Computed values

Calculations on the Sc2Zr2Ag (110) surface (I4/mmm, #139) (9.0 Å film) with r2SCAN+D3(BJ) yield a work function of 3.41 eV. With mBEEF, we obtain for a (10-10) film of La2Pd6Al (about 10 Å thick (on the ordered crystal's own axes), with Y for the outermost La) a work function of 3.66 eV. With r2SCAN+D3(BJ), we obtain for the Ag4Cu (101) surface (P4/nmm, #129) (11.3 Å film) (remark: doubtful) a work function of 4.22 eV. With DFT-PBEsol, we obtain for the HfNiGe2 (100) surface (P4/nmm, #129) (5.7 Å film) a work function of 4.48 eV. With HISS, we obtain for a (100) surface slab of YAuCuSi2 (about 10 Å thick, with Ag for the outermost Au) a work function of 4.25 eV. Calculations on the Ba2IrO6 (110) surface (Fm-3m, #225) (8.6 Å film) with DFT-r2SCAN yield a work function of 5.35 eV. Calculations on the orthorhombic Ti3Sn (110) surface (10.0 Å film) with r2SCAN+D3(BJ)+SOC yield a work function of 4.59 eV. With BLYP, we obtain for the La2In (001) surface (Pnma, #62) (19.5 Å film) a work function of 2.31 eV. Calculations on the Zr3TaSi2 (110) surface (Fmm2, #42) (11.3 Å film) with DFT-r2SCAN yield a work function of 3.42 eV. With DFT-HSE06, we obtain for the Ti3Ge (001) surface (Cmcm, #63) (9.1 Å film) a work function of 4.27 eV. With DFT-PBEsol, we obtain for the Eu2PBr (11-20) surface (R-3m, #166) (6.3 Å film) a work function of 2.75 eV. Calculations on the PdNiCu2 (11-20) surface (R-3m, #166) (5.2 Å film) with HSEsol (remark: doubtful) yield a work function of 4.34 eV. Calculations on the Mg5LaAg4 (101) surface (P4/mmm, #123) (9.7 Å film) with OFR2 yield a work function of 3.56 eV. With DFT-r2SCAN, we obtain for the Ag3Te2 (001) surface (P-42_1m, #113) (10.2 Å film) a work function of 5.23 eV. With rev-vdW-DF2, we obtain for the CaPd2Au4 (101) surface (I4/mmm, #139) (8.4 Å film) a work function of 5.23 eV. With DFT-r2SCAN, we obtain for the NiAuZn3 (010) surface (P2_1/m, #11) (3.7 Å film) a work function of 3.84 eV.